{"formula": "MnFe2Co", "sg": "P3m1", "xc": "MEAM (force field)", "arithmetic mean of the Voigt and Reuss shear moduli [GPa]": 51.52, "Young's modulus (Voigt–Reuss–Hill average) [GPa]": 140.8, "elastic constant C11 [GPa]": 247.9, "elastic constant C12 [GPa]": 146.5, "elastic constant C13 [GPa]": 126.7, "elastic constant C33 [GPa]": 286.0}
{"formula": "ordered Hf0.25Zr0.75O2", "sg": "P1", "xc": "MACE-MPA-0+D3(BJ) (machine-learned potential)", "arithmetic mean of the Voigt and Reuss shear moduli [GPa]": 99.27, "Young's modulus (Voigt–Reuss–Hill average) [GPa]": 257.2, "highest Γ-point phonon frequency of the simulation cell [1/cm]": 685.7, "mixing enthalpy with respect to Pca21 HfO2 and Pca21 ZrO2 [meV/atom]": 1.614, "Poisson's ratio νH in the Hill approximation": 0.296, "longitudinal acoustic velocity (polycrystalline average) [km/s]": 6.996}
{"formula": "ordered Sn0.125Si0.875", "sg": "P-43m", "xc": "PET-OMAD-S (machine-learned potential)", "arithmetic mean of the Voigt and Reuss shear moduli [GPa]": 41.31, "Young's modulus (Voigt–Reuss–Hill average) [GPa]": 105.7, "mixing enthalpy (reference states: Si and Sn, both in space group Fd-3m) [meV/atom]": 69.53}
{"formula": "TaNbBr5Cl3", "sg": "P1", "xc": "PBE+D3(BJ)", "arithmetic mean of the Voigt and Reuss shear moduli [GPa]": 8.30, "Young's modulus (Voigt–Reuss–Hill average) [GPa]": 21.23, "highest Γ-point phonon frequency of the simulation cell [1/cm]": 339.4, "mixing enthalpy with respect to Cm Nb2Br5Cl3 and Cm Ta2Br5Cl3 [meV/atom]": -2.934}
{"formula": "Li3Cl2Br", "sg": "I4/mmm", "xc": "PBEsol+D3(BJ)", "arithmetic mean of the Voigt and Reuss shear moduli [GPa]": 25.60, "Young's modulus (Voigt–Reuss–Hill average) [GPa]": 62.33, "elastic constant C11 [GPa]": 70.85, "elastic constant C12 [GPa]": 20.02, "elastic constant C13 [GPa]": 19.12, "elastic constant C33 [GPa]": 72.83}
{"formula": "W3Mo4", "sg": "C2/m", "xc": "EAM (force field)", "arithmetic mean of the Voigt and Reuss shear moduli [GPa]": 137.6, "Young's modulus (Voigt–Reuss–Hill average) [GPa]": 357.4, "Poisson's ratio νH in the Hill approximation": 0.298, "longitudinal acoustic velocity (polycrystalline average) [km/s]": 5.843, "isotropic aggregate VS [km/s]": 3.133, "Debye temperature from elastic wave velocities [K]": 414.9}
{"formula": "Pt9Ga2Sn", "sg": "P-3m1", "xc": "PET-OMat-S (machine-learned potential)", "arithmetic mean of the Voigt and Reuss shear moduli [GPa]": 60.42, "Young's modulus (Voigt–Reuss–Hill average) [GPa]": 164.7, "highest Γ-point phonon frequency of the simulation cell [1/cm]": 185.0, "mixing enthalpy with respect to Pm-3m Pt3Ga and Pm-3m Pt3Sn [meV/atom]": 2.064, "Poisson's ratio νH in the Hill approximation": 0.363, "longitudinal acoustic velocity (polycrystalline average) [km/s]": 3.988}
{"formula": "Be2SiGeAs4", "sg": "I-4", "xc": "PET-OMat-S (machine-learned potential)", "arithmetic mean of the Voigt and Reuss shear moduli [GPa]": 52.53, "Young's modulus (Voigt–Reuss–Hill average) [GPa]": 126.7, "highest Γ-point phonon frequency of the simulation cell [1/cm]": 550.6, "mixing enthalpy with respect to I-42d BeGeAs2 and I-42d BeSiAs2 [meV/atom]": 0.850, "Poisson's ratio νH in the Hill approximation": 0.206, "longitudinal acoustic velocity (polycrystalline average) [km/s]": 5.690}
{"formula": "Pb2Sn4S3Se3", "sg": "Pm", "xc": "DFT (LDA)", "arithmetic mean of the Voigt and Reuss shear moduli [GPa]": 22.36, "Young's modulus (Voigt–Reuss–Hill average) [GPa]": 58.83, "Poisson's ratio νH in the Hill approximation": 0.315}
{"formula": "VTaC2", "sg": "P4/mmm", "xc": "SevenNet-0 (machine-learned potential)", "arithmetic mean of the Voigt and Reuss shear moduli [GPa]": 106.0, "Young's modulus (Voigt–Reuss–Hill average) [GPa]": 287.0, "elastic constant C11 [GPa]": 454.9, "elastic constant C12 [GPa]": 308.2, "elastic constant C13 [GPa]": 166.3, "elastic constant C33 [GPa]": 783.6}
{"formula": "ordered InSe0.125S0.875", "sg": "Cm", "xc": "PET-MAD-S 1.6 (machine-learned potential)", "arithmetic mean of the Voigt and Reuss shear moduli [GPa]": 20.38, "Young's modulus (Voigt–Reuss–Hill average) [GPa]": 50.20, "highest Γ-point phonon frequency of the simulation cell [1/cm]": 334.0, "mixing enthalpy with respect to Pnnm InS and Pnnm InSe [meV/atom]": 2.397, "Poisson's ratio νH in the Hill approximation": 0.232, "longitudinal acoustic velocity (polycrystalline average) [km/s]": 3.396}
{"formula": "Sr2HfZrO6", "sg": "P4/mmm", "xc": "PET-OMat-S (machine-learned potential)", "arithmetic mean of the Voigt and Reuss shear moduli [GPa]": 93.36, "Young's modulus (Voigt–Reuss–Hill average) [GPa]": 233.9, "elastic constant C11 [GPa]": 276.0, "elastic constant C12 [GPa]": 121.3, "elastic constant C13 [GPa]": 74.77, "elastic constant C33 [GPa]": 323.0}